Calculated properties

When Mn incorporated on the Sc sublattice (Mn(Sc)) in scandium monotelluride (ScTe) in P63/mmc (1 in 16) is calculated with AM05 (remark: doubtful: it includes the strain energy of another functional's geometry), the substitution energy E_sub is 2.47 eV.